{"formula": "Cs₅CoSO₂", "sg": "P4/mmm", "xc": "PBEsol+SOC", "magnetic moment [μ_B/atom]": 0.22}
{"formula": "RbLi₂BrCl₂", "sg": "Immm", "xc": "TASK", "conduction-band effective mass [m₀]": 0.46}